First-principles data

## gas-phase DEA reaction TeOBr2 + e⁻ → TeOBr⁻ + Br
r2SCAN-D4//ωB97X-D3(BJ) results
remark: not checked against measurements; a ground state's spin is unsure
thermochemical threshold energy at 0 K: 0.04 eV

## polar orthorhombic (Pca21) Hf0.5Zr0.5O2 with Ti on 6.25% of the cation sites, (111) film at +1% biaxial strain, one quasi-random Hf15Zr15Ti2O64 cell, single domain, axis 1 the long one and 3 along the polarization as counted from fluorite
DFT (PBEsol) results
remark: not checked against measurements
piezoelectric constant d33,f of a clamped film (along its normal): -1.66 pm/V